{"compound": "elementary step HCOOH* + F* ⟶ HCOO* + HF* on F-precovered Rh(111) at 9.9 F per nm²", "system": "slab cell with a surface area of 1.01 nm²", "method": "harmonic transition-state theory on optB88-vdW//rev-vdW-DF2", "remark": "the same calculation in rev-vdW-DF2 missed its lab check on clean surfaces' barriers; only an estimate, as no saddle converged", "log10 of the forward rate coefficient in s⁻¹ per surface site at 200 °C, for unit coverages of the reactants": 6.8, "log10 of the forward rate coefficient in s⁻¹ per surface site at 300 °C, for unit coverages of the reactants": 7.7, "log10 of the forward rate coefficient in s⁻¹ per surface site at 400 °C, for unit coverages of the reactants": 8.4}
{"compound": "product complex of the gas-phase silylation Nb(N(CH3)2)5 + Si2H6 → Nb(N(CH3)2)4(SiH3) + SiH3N(CH3)2", "system": "in the singlet electronic state", "method": "ωB97X-D3(BJ)", "Si–N separation for the bond created by the reaction [Å]": 1.72, "Si-N MBO (bond formed on reaction)": 1.07}
{"compound": "O on N's site with added H near the interface of Al2O3 on GaN(0001)", "system": "Ga-face GaN(0001)/Al2O3, interface no. 1, 4.1 Å on the GaN side", "method": "HISS", "remark": "one site in one model; one charge is only metastable; the passivant doesn't stay bonded at the defect; its depth differs with its charge; the same calculation in HSE06 missed its lab check", "Et − Ev (+2/+1), GaN [eV]": 4.45}
{"compound": "low-k OSG hydrolysis in water with NH3 assisting (cluster Si(OH)2F-CH3, Si-C bond broken)", "system": "3 extra explicit H2O, [etchant] = 1 M, associative pathway", "method": "ωB97M-V/SMD//B3LYP-D4", "remark": "this method missed its lab check", "Eel(reactant complex) − Eel(separated reactants) [kJ/mol]": -47.7, "ΔEel(separated reactants → TS1, Si–O formation + H transfer) [kJ/mol]": -4.4, "electronic energy of the intermediate (IM, adduct) relative to the separated-reactant asymptote [kJ/mol]": -41.8, "electronic energy of TS2 (Si-C bond cleavage and H transfer) relative to the separated reactants [kJ/mol]": 95.7, "Eel(product complex) − Eel(separated reactants) [kJ/mol]": -132.6}
{"compound": "CaF2", "space_group": "Fm-3m", "system": "Au on Ca's site", "method": "HSE06", "remark": "spin-orbit coupling matters here, and is left out; less sure for a partly filled d or f shell; a charge may not be stable; the carriers may be the host's own; the host's gap may be too narrow", "(3+/2+) CTL above the VBM [eV]": 0.25, "(3+/2+) CTL below the CBM [eV]": 9.19}
{"compound": "the aqueous cleavage of the Al-N bond of Al(NH2)2(NH3)-NHAl(NH2)2(NH3) (a cluster model of AlN) by HF2⁻", "system": "3 further explicit waters, etchant at 1 mol/L, a path on which the metal first binds the new group", "method": "LC-ωPBE-D3(BJ)/SMD//B3LYP-D4", "remark": "this method missed its lab check; the metal has fewer neighbors than in many solids, so may react far more easily than its film; the metal may hold too few waters; ωB97M-V's barriers on metals are below measured ones; forms with a further bridge, which can be much lower, were left out", "ΔG‡ at 25 °C (maximum rise in G from the reactants or any prior minimum) [kJ/mol]": 48.3, "log10 of the reaction rate per bond in 1/s from the Eyring equation at 25 °C with 1 M etchant": 4.3}
{"compound": "amorphous oxide of Ga and Zn in the atomic ratio 1:5", "system": "Zn atom (bonded to 4 O; 3.69 Å from the defect) at interstitial H (charge -1; as a hydroxyl; nearest metals Ga at 2.4 Å, Zn at 2.4 Å, Zn at 2.8 Å, Zn at 3.0 Å and Zn at 3.1 Å)", "method": "r2SCAN", "remark": "not checked against measurements; a learned potential made the glass; metals trap two of the electrons, and in HSE06 such forms are almost never as stable as charge +1; includes a lasting rearrangement of the glass; without the cell's charged background, about 0.2 eV higher per unit of positive charge; with the core hole its sign may differ", "Zn 1s binding energy shift in the initial-state approximation, relative to the Zn mean in the pristine film [eV]": -0.15, "initial-state Zn 1s core-level shift (CLS) from the same atom's binding energy in the pristine structure [eV]": -0.04}
{"compound": "HfZrO4", "space_group": "Pc", "system": "La on Zr's site next to W on Hf's site, polar orthorhombic phase, Hf and Zr in alternate (001) planes, charge -2, spin 3/2, about C1 symmetry, nucleus: Zr with 7 O at 2.05 to 2.25 Å, 3.38 Å from the atom with the most spin", "method": "PBEsol on HSE06 geometries", "remark": "hardly checked against measurements for such a metal; the isotropic part is numerically unsure by about 3 MHz; the isotropic part lacks core polarization", "isotropic hyperfine parameter a for zirconium-91 [MHz]": -5.97}
{"compound": "ferroelectric orthorhombic hafnium oxide", "system": "pair made of a carbon dopant on an oxygen site and a titanium dopant on a hafnium site, charge -1, spin 1/2, on the O site with 3 Hf at a mean 2.10 Å, about C1 symmetry, nucleus: Hf with 6 O at 2.03 to 2.29 Å and 1 C at 2.25 Å, 2.25 Å from the atom with the most spin", "method": "HSE06", "remark": "this charge is never the stable one; the electron may be partly the host's own", "local spin population from Voronoi analysis [electrons]": 0.009, "d contribution to the site's PAW-sphere spin magnetisation [electrons]": 0.005}
{"compound": "amorphous oxide of In and Zn in the atomic ratio 5:1", "system": "Zn atom (bonded to 4 O; to 5 O without the defect; 3.13 Å from the defect) at an O vacancy (charge 0; the missing O was bonded to 4 In; nearest metals In at 1.9 Å, In at 2.3 Å, In at 2.5 Å, In at 2.7 Å and Zn at 3.1 Å)", "method": "r2SCAN", "remark": "not checked against measurements; a learned potential made the glass; it may ionize in a larger cell; with the core hole its sign may differ", "Zn 1s binding energy shift in the initial-state approximation, relative to the Zn mean in the pristine film [eV]": 0.19, "initial-state Zn 1s core-level shift (CLS) from the same atom's binding energy in the pristine structure [eV]": -0.05}
{"compound": "ZrS2 monolayer on a polar CuInP2Se6 monolayer", "system": "(√3×√3)R30° on (1×1), polar layer strained to fit, with ZrS2 on its Cu-free face and its dipole pointing away from that face", "method": "HSE06 on r2SCAN+rVV10 geometries", "remark": "not checked against measurements", "VB offset (positive when the ZrS2 edge lies above the polar layer's) [eV]": -0.728, "energy of the highest ZrS2 valence state with respect to the vacuum underneath the polar layer [eV]": -6.716, "CBO (ZrS2 CBM minus polar-layer CBM) [eV]": -0.798, "conduction band minimum of ZrS2 relative to the vacuum level below the polar layer [eV]": -4.691}
{"compound": "gaseous MoCl2(NCMe)2⁻", "system": "rearranged, anion of: bis(acetonitrile)dichloromolybdenum", "method": "ωB97M-V//ωB97X-D3(BJ)", "spin multiplicity of the ground state": 2}
{"compound": "2H-MoTe2", "space_group": "P63/mmc", "system": "Pd on Mo's site", "method": "r2SCAN+rVV10 with HSE06 band edges", "remark": "a charge may not be stable; a further charge may be stable", "maximum stable charge state [e]": 2}
{"compound": "TS2 for cleavage of the Si–N bond of SiF3–NHSiF3 (silicon nitride cluster model) by aqueous H3PO4", "system": "3 further explicit waters, etchant at 1 mol/L, associative path; at this point: Si-O forms", "method": "ωB97M-V/SMD//B3LYP-D4", "Wiberg bond index (WBI) for the Si-N bond to the departing group": 0.71, "IAO-derived charge of the silicon center [e]": 1.98, "net atomic charge of the leaving N from IAO population analysis [e]": -1.22, "Si-O Wiberg bond order (forming bond)": 0.07}
{"compound": "the gas-phase ion-pair formation e⁻ + V(NMe2)2 → V(NMe2)⁻ + NMe2⁺ (rearranged) + e⁻", "method": "r2SCAN-D4//ωB97X-D3(BJ)", "remark": "not checked against measurements", "thermodynamic threshold (T = 0 K) [eV]": 8.73}
{"compound": "rocksalt magnesium oxide", "system": "pair made of a gallium dopant on a magnesium site and a vacancy on the oxygen sublattice, charge 0, spin 1/2, about C4v symmetry, nucleus: O with 5 Mg at 2.03 to 2.11 Å and 1 Ga at 2.23 Å, 2.23 Å from the atom with the most spin, mean of 4 alike", "method": "HSE06", "¹⁷O A-tensor eigenvalue of smallest magnitude [MHz]": -46.6, "¹⁷O HFC principal value Aii (second largest in magnitude) [MHz]": -47.1, "¹⁷O HFC principal value Aii (greatest in magnitude) [MHz]": -66.2, "core contribution to the ¹⁷O Fermi contact term [MHz]": 4.11}